DFT results

* HfNbTa6Si8 in Amm2: PET-OMat-S (machine-learned potential) formation energy -0.30 eV/atom